{"formula": "GeSi2N4", "sg": "Pm", "xc": "DFT-LDA", "remark": "doubtful: it includes the strain energy of another functional's geometry", "energy of formation [eV/atom]": -1.0}
{"formula": "Ag5NiSn2", "sg": "Pmm2", "xc": "PET-OMat-S (machine-learned potential)", "energy of formation [eV/atom]": 0.0}